Formula; Symmetry; System; Functional; Result
Ca1 O6 Pb1 Ti2; Pmm2; -; GGA-PBE; "shear modulus (Hill average) 39.55 GPa; Young's modulus (Hill average) 100.2 GPa; Poisson's ratio (Hill average) 0.267; longitudinal speed of sound in a polycrystal 4.817 km/s; transverse speed of sound in a polycrystal 2.715 km/s"
P2 Pb1 Si1; P3m1; -1.5% (0001) biaxial strain, out-of-plane dimension fixed; optB88-vdW; density of states within about 0.2 eV of the Fermi level 0.095 states/eV per atom